monoclinic NbCrO4 (space group C2/m) / r²SCAN+U / crystal density 4.59 g/cm^3 / E_hull (compound itself excluded from the hull) 42 meV atom⁻¹
monoclinic ordered In0.25Al0.75N (space group Cm) / a thermal average over PBEsol's bands (fitted to HSE06's) / n-type conductivity effective mass from HSE06 bands 0.272 m_e
CuGa2AsS2 (space group I-4m2) / r²SCAN+rVV10 / LTC in the direction of easiest heat flow at 300 K from the phonon Boltzmann equation at the r2SCAN level 12.95 W m-1 K-1 / relative increase in κph at T = 300 K with all elements monoisotopic (r²SCAN including dispersion forces) 0.83 %
tetragonal Zr3Ba4O10 (space group I4/mmm) / r2SCAN / bulk modulus 138 GPa
Zr2Al4C5 (space group R-3m) / r2SCAN / crystal density 4.41 g/cm^3 / E_hull (compound itself excluded from the hull) 29 meV atom⁻¹ / cohesive energy (E_coh) 6.31 eV/atom / density of states at the Fermi level 0.17 per eV per atom
tetragonal SnSrRb2Te4 (space group I-42m) / MPB, on r²SCAN with the gap of HSE06 / shortest wavelength with anomalous dispersion in a waveguide 979 nm
rhombohedral AlMg3La4 (space group R-3m) / r2SCAN / bulk modulus 37 GPa
rhombohedral SnS2 (space group R-3m) / PBEsol, with HSE06's band energies / magnitude of the Seebeck coefficient at an electron concentration of 10¹⁸ cm⁻³ in that model 430 uV/K / DOS effective mass m*d of electrons with HSE06 band energies 0.91 m_e